Calculations on orthorhombic Hf₂PdW (Cmmm) with r²SCAN+D3(BJ) yield a calculated band gap of 0.00 eV.